Simulation summary

* beta-Si3N4, Ti–vacancy complex (Ti_Si–V_N), charge 0, spin 1/2, on the N site with 3 Si at a mean 1.73 Å, about Cs symmetry, nucleus: N with 2 Si at 1.71 Å and 1 Ti at 2.00 Å, 2.0 Å from the atom with the most spin: PBEsol on HSE06 geometries ¹⁴N isotropic hyperfine coupling constant -1.28 MHz, b(¹⁴N) in A∥ = a + 2b 2.78 MHz, ¹⁴N NQCC -1.51 MHz, spin-up minus spin-down electron count in the atom's Voronoi cell 0.060 electrons